Ba3SiO5 [I4/mcm], zinc-on-silicon substitution (Zn_{Si}), 1 in 4 by PBEsol => total spin magnetic moment of the cell 2 μ_B, maximum atom-resolved spin moment 0.228 μ_B
In6P5Sb [P3m1], neutral vacancy on the indium sublattice (V_{In}) (site 4 of 6), 36-atom cell by r2SCAN (remark: doubtful: the moment doesn't fit the electron count, so bands are partly filled on this k-mesh) => total spin magnetic moment of the cell 2.111 μ_B, maximum atom-resolved spin moment 0.304 μ_B
zinc-blende HgSe [F-43m], titanium-on-mercury substitution (Ti_{Hg}), 1 in 16 by r2SCAN (remark: doubtful: the moment doesn't fit the electron count, so bands are partly filled on this k-mesh) => total spin magnetic moment of the cell 1.048 μ_B, maximum atom-resolved spin moment 0.937 μ_B
AgZn3GaS5 [P1], B substituting for Zn (site 1 of 6), 1 in 12 by r2SCAN => total spin magnetic moment of the cell 1 μ_B, maximum atom-resolved spin moment 0.235 μ_B
SnGe4O9 [C2], neutral copper at an interstitial site (Cu_{i}), 28-atom cell by vdW-DF2 (remark: doubtful: the moment doesn't fit the electron count, so bands are partly filled on this k-mesh) => total spin magnetic moment of the cell 0.882 μ_B, maximum atom-resolved spin moment 0.208 μ_B
MgVO2 [I41/amd], Sr substituting for Mg, 1 in 8 by HLE17 => total spin magnetic moment of the cell 2.021 μ_B, maximum atom-resolved spin moment 2.704 μ_B
Al6InN7 [Imm2], magnesium-on-aluminum substitution (Mg_{Al}) (site 2 of 3), 16.7% Mg by vdW-DF2 => total spin magnetic moment of the cell 0.964 μ_B, maximum atom-resolved spin moment 0.307 μ_B
LiLa2FeO6 [R-3], Bi substituting for Fe, 1 in 4 by r²SCAN+rVV10 (remark: not the ground state) => total spin magnetic moment of the cell 9 μ_B, maximum atom-resolved spin moment 2.462 μ_B
quartz-type GeO2, vanadium-on-germanium substitution, 1 in 9 by SCAN => total spin magnetic moment of the cell 1 μ_B, maximum atom-resolved spin moment 0.922 μ_B
KHBr2 [P63/mmc], neutral Br vacancy, 32-atom cell by PBEsol => total spin magnetic moment of the cell 1 μ_B
Mg3N2 [Ia-3], cobalt-on-magnesium substitution (Co_{Mg}), 1 in 24 by r2SCAN => total spin magnetic moment of the cell 3 μ_B, maximum atom-resolved spin moment 2.356 μ_B
SiC2N4 [Pn-3m], Cd substituting for Si, 1 in 4 by LDA => total spin magnetic moment of the cell 1.926 μ_B, maximum atom-resolved spin moment 0.340 μ_B
Re2SSe3 [P-1], P substituting for Se (site 2 of 3), 1 in 18 by rev-vdW-DF2 => total spin magnetic moment of the cell 0.997 μ_B, maximum atom-resolved spin moment 0.238 μ_B
In3Al4As4Sb3 [Cm], neutral In-on-Sb antisite (site 1 of 3), 42-atom cell by r²SCAN+D4 (remark: doubtful: the moment doesn't fit the electron count, so bands are partly filled on this k-mesh) => total spin magnetic moment of the cell 1.111 μ_B, maximum atom-resolved spin moment 0.152 μ_B
Cu3PS4 [Pmn21], Mn substituting for Cu (site 1 of 2), 1 in 12 by LDA => total spin magnetic moment of the cell 4 μ_B, maximum atom-resolved spin moment 3.474 μ_B
delafossite CuYO2 [R-3m], tin-on-yttrium substitution (Sn_{Y}), 1 in 7 by SCAN => total spin magnetic moment of the cell 1 μ_B, maximum atom-resolved spin moment 0.287 μ_B